{"formula": "a-SiO2/a-HfO2 interface with Be–Tl oxide interlayer (cation ratio 75:25)", "xc": "DFT-r2SCAN", "remark": "a learned potential made the glass", "ΔV_th [V]": -0.279, "added thickness [Å]": 1.49, "per-cation energy referenced to the corresponding crystalline oxide [eV]": 0.099}